Crystal  Space group  Theory  Shear modulus μ [GPa]  Modulus of elasticity [GPa]
Ni₂Ag₃O₆  P6₃/mcm, #193  r2SCAN meta-GGA  35  97
Cu₃TlO₄  Fm3̄m, #225  r2SCAN+U  34  94